{"formula": "spinel Y2CdSe4", "sg": "Fd-3m", "xc": "r2SCAN+rVV10", "rigidity modulus [GPa]": 19, "Young's modulus [GPa]": 51}
{"formula": "C2 Mo1 Pu1", "sg": "Pnma", "xc": "r2SCAN", "rigidity modulus [GPa]": 126, "Young's modulus [GPa]": 313}
{"formula": "Lu1 Ni1 Ru1", "sg": "Imma", "xc": "r2SCAN", "rigidity modulus [GPa]": 59, "Young's modulus [GPa]": 159}
{"formula": "As3 In4 Se1", "sg": "I-42m", "xc": "r2SCAN+rVV10", "rigidity modulus [GPa]": 12, "Young's modulus [GPa]": 32}
{"formula": "O6 Sr3 W1", "sg": "R-3", "xc": "r2SCAN+rVV10", "rigidity modulus [GPa]": 34, "Young's modulus [GPa]": 92}
{"formula": "Ge1 H2 K2 S4 Zn1", "sg": "P-1", "xc": "r2SCAN", "rigidity modulus [GPa]": 11, "Young's modulus [GPa]": 29}
{"formula": "Pd5 Ta1", "sg": "Cmmm", "xc": "r2SCAN", "rigidity modulus [GPa]": 80, "Young's modulus [GPa]": 211}
{"formula": "Hg5 Tl7", "sg": "C2/m", "xc": "r2SCAN+rVV10", "rigidity modulus [GPa]": 3, "Young's modulus [GPa]": 9}
{"formula": "Co1 Zn3", "sg": "P63/mmc", "xc": "r2SCAN", "rigidity modulus [GPa]": 56, "Young's modulus [GPa]": 146}
{"formula": "Al4 U1", "sg": "Imma", "xc": "r2SCAN", "rigidity modulus [GPa]": 63, "Young's modulus [GPa]": 151}
{"formula": "C1 Si1 Ti1 V1", "sg": "P-3m1", "xc": "r2SCAN", "rigidity modulus [GPa]": 135, "Young's modulus [GPa]": 328}
{"formula": "MnFe15P64", "sg": "C2", "xc": "r2SCAN", "rigidity modulus [GPa]": 130, "Young's modulus [GPa]": 300}
{"formula": "Pt1 Si1 U1", "sg": "C2/m", "xc": "r2SCAN", "rigidity modulus [GPa]": 58, "Young's modulus [GPa]": 151}
{"formula": "Zr15GaSi16", "sg": "C2", "xc": "LDA", "rigidity modulus [GPa]": 79, "Young's modulus [GPa]": 201}
{"formula": "As8 Cd8 Ru1 Sb8 Sn7", "sg": "P1", "xc": "r2SCAN+rVV10", "rigidity modulus [GPa]": 22, "Young's modulus [GPa]": 57}
{"formula": "V3Mn4Al", "sg": "Im-3m", "xc": "r2SCAN", "rigidity modulus [GPa]": 84, "Young's modulus [GPa]": 199}
{"formula": "Gd3CuO6", "sg": "P-1", "xc": "r2SCAN+rVV10", "rigidity modulus [GPa]": 59, "Young's modulus [GPa]": 154}
{"formula": "Ba8Sr7NdBi8In8O48", "sg": "P1", "xc": "PBEsol", "rigidity modulus [GPa]": 58, "Young's modulus [GPa]": 150}
{"formula": "Fe7 Mn1", "sg": "I4/mmm", "xc": "r2SCAN", "rigidity modulus [GPa]": 71, "Young's modulus [GPa]": 185}
{"formula": "As1 Ge1 Pd4", "sg": "Pnma", "xc": "r2SCAN", "rigidity modulus [GPa]": 38, "Young's modulus [GPa]": 106}
{"formula": "Li4 Ni3 O16 Sb2 Ti3", "sg": "Cm", "xc": "r2SCAN+U", "rigidity modulus [GPa]": 72, "Young's modulus [GPa]": 185}
{"formula": "Ni7 O16 Rh1", "sg": "P-3m1", "xc": "r2SCAN+U+rVV10", "rigidity modulus [GPa]": 51, "Young's modulus [GPa]": 127}
{"formula": "Ho1 Te4 Tl1", "sg": "P4/nbm", "xc": "r2SCAN+rVV10", "rigidity modulus [GPa]": 21, "Young's modulus [GPa]": 53}
{"formula": "Cu1 Hf4 Pd1", "sg": "Cmmm", "xc": "r2SCAN", "rigidity modulus [GPa]": 57, "Young's modulus [GPa]": 150}